Calculated properties

spinel MgCr₂O₄ | r²SCAN | formation energy: -2.66 eV/atom; vs experiment: formation enthalpy -1784.1 kJ/mol (298 K)
lead iron oxide PbFe₁₂O₁₉ (P6₃/mmc) | PBE+U | magnetic moment: 0.62 μB/atom; vs experiment: saturation moment per atom 0.581 μB (M-type hexagonal ferrite (magnetoplumbite), 0 K)
chalcopyrite CdGeP₂ (I4̄2d) | HSEsol | formation energy: -0.15 eV/atom; vs experiment: formation enthalpy -97.2 kJ/mol
Li4GeS4 (Pnma) | BLYP | formation energy: -1.16 eV/atom